[MS2] tetragonal TiIrRh₂ (space group P4/mmm, #123) (remark: doubtful: it includes the strain energy of another functional's geometry): energy of mixing from TiIr3 and TiRh3 in the Pm-3m structure = -5.052 meV/atom